{"compound": "triclinic Al1 Ga1 In1 Mn1 O6", "space_group": "No. 1", "method": "HSE06", "calculated Eg [eV]": 3.00}
{"compound": "orthorhombic Dy2 Mg1 S4", "space_group": "No. 36", "method": "r2SCAN", "E_f [eV/atom]": -2.18}
{"compound": "NiNb2N4", "space_group": "C2/m", "method": "r2SCAN", "theoretical density [g/cm3]": 5.84, "energy relative to competing phases [meV atom⁻¹]": 98, "atomisation energy per atom [eV/atom]": 5.96, "electronic density of states at the Fermi level N(EF) [per eV per atom]": 0.16}
{"compound": "cubic Mn2 O1 Ti4", "space_group": "No. 227", "system": "double counting: fixed, bands: pbesol, kelvin: 600", "method": "PBEsol+DMFT at 600 K with a fixed double counting", "DMFT magnetic-ion character of the band-edge states (lesser of the two edge values, 0 if there is no gap or a broad band defines it) [%]": 0.00}
{"compound": "alpha-TeO2(101) slab", "space_group": "No. 92", "method": "r2SCAN", "ionization potential [eV]": 6.35}
{"compound": "orthorhombic N3 W1 Y1", "space_group": "No. 62", "system": "spin-restricted", "method": "r2SCAN", "cell volume per atom [Å^3/atom]": 14.8}
{"compound": "orthorhombic In1 N5 Si3", "space_group": "No. 19", "method": "r2SCAN", "net magnetic moment μ [μ_B/atom]": 0.00}
{"compound": "tetragonal Ga1 Li1 P4 Sn2", "space_group": "No. 82", "method": "HSE06", "net magnetic moment μ [μ_B/atom]": 0.00}
{"compound": "tetragonal Co1 Fe1 Pt2", "space_group": "No. 139", "method": "r2SCAN", "cell volume per atom [Å^3/atom]": 13.7}
{"compound": "orthorhombic Co2 Cu1 Fe2 Y1", "space_group": "No. 38", "method": "r2SCAN", "cell volume per atom [Å^3/atom]": 14.4}
{"compound": "orthorhombic Ca2 P1 Y1", "space_group": "No. 71", "method": "r2SCAN", "net magnetic moment μ [μ_B/atom]": 0.05}
{"compound": "Gd3Y13O23", "space_group": "P1", "method": "r2SCAN", "remark": "the magnetic order is undecided", "energy of the lowest non-ferromagnetic order relative to the ferromagnetic state [meV per magnetic atom]": -24}
{"compound": "orthorhombic F3 Mn1", "space_group": "No. 19", "method": "r2SCAN+U", "modulus of elasticity in shear [GPa]": 24, "Young's modulus E [GPa]": 54}
{"compound": "MnTiN", "space_group": "P4/nmm", "method": "r2SCAN", "modulus of elasticity in shear [GPa]": 123, "Young's modulus E [GPa]": 292}
{"compound": "tetragonal Co1 In1 Pd1 Sc1", "space_group": "No. 129", "method": "r2SCAN+rVV10", "remark": "the magnetic order is undecided", "largest site-resolved magnetic moment [μB]": 1.48, "magnetic polarization J [T]": 0.00, "abs((N_↑ − N_↓)/(N_↑ + N_↓)) at EF [%]": 0.00, "energy of the lowest non-ferromagnetic order relative to the ferromagnetic state [meV per magnetic atom]": -2}
{"compound": "tetragonal Ag3 Mg3 Sc4", "space_group": "No. 99", "method": "r2SCAN", "theoretical density [g/cm3]": 4.56, "energy relative to competing phases [meV atom⁻¹]": 9, "atomisation energy per atom [eV/atom]": 3.15, "electronic density of states at the Fermi level N(EF) [per eV per atom]": 0.66}
{"compound": "trigonal Gd1 La2 O4", "space_group": "No. 164", "method": "r2SCAN", "net magnetic moment μ [μ_B/atom]": 0.00}
{"compound": "rhombohedral Ni5Cm4Hf5Ge4As2F10", "space_group": "No. 160", "method": "HSE06", "largest site-resolved magnetic moment [μB]": 6.51, "magnetic polarization J [T]": 0.71}
{"compound": "GeSb2S7", "space_group": "P-1", "method": "r2SCAN+rVV10", "cell volume per atom [Å^3/atom]": 25.7}
{"compound": "monoclinic Cd1 Se2 Te1 Zn2", "space_group": "No. 9", "method": "r2SCAN+rVV10", "E_f [eV/atom]": -0.69}
{"compound": "orthorhombic Pd2 Se1(211) slab", "space_group": "No. 62", "method": "r2SCAN", "work function φ [eV]": 5.10}
{"compound": "orthorhombic P1 Pd1 S1", "space_group": "No. 60", "method": "HSE06", "calculated minimum direct energy gap [eV]": 1.97, "measured": "band gap 1.4 eV (single crystal, 300 to 450 K, thermal gap, twice the activation energy, resistivity vs temperature)"}
{"compound": "Re4Os5B", "space_group": "P-6m2", "method": "r2SCAN, Reuss's bound at 300 K", "bulk modulus (Reuss bound) at 300 K calculated with r²SCAN [GPa]": 397.0}
{"compound": "CaSc2SiSe6", "space_group": "P-1", "method": "r2SCAN+rVV10", "theoretical density [g/cm3]": 4.01, "atomisation energy per atom [eV/atom]": 4.72}
{"compound": "triclinic B1 Co1 O5 Ru1", "space_group": "No. 2", "method": "r2SCAN+U", "cell volume per atom [Å^3/atom]": 9.6}
{"compound": "tetragonal Li7 Sb1 Se2(103) slab", "space_group": "No. 139", "method": "r2SCAN", "specific surface energy [J/m2]": 0.38}
{"compound": "Ru3Pd", "space_group": "Pmmn", "method": "r2SCAN", "cell volume per atom [Å^3/atom]": 13.8}
{"compound": "monoclinic As1 Ni3 O8 V1", "space_group": "No. 12", "method": "r2SCAN+U", "calculated Eg [eV]": 2.88}
{"compound": "tetragonal Co2 O6 Ta1", "space_group": "No. 136", "method": "r2SCAN", "net magnetic moment μ [μ_B/atom]": 0.11}
{"compound": "Ag2Al", "space_group": "Immm", "system": "no spin", "method": "r2SCAN", "E_f [eV/atom]": -0.04}
{"compound": "monoclinic Ir1 O5 Ru1", "space_group": "No. 9", "method": "r2SCAN+rVV10", "E_f [eV/atom]": -0.93}
{"compound": "rhombohedral Al1 N5 Si3", "space_group": "No. 160", "method": "r2SCAN", "net magnetic moment μ [μ_B/atom]": 0.00}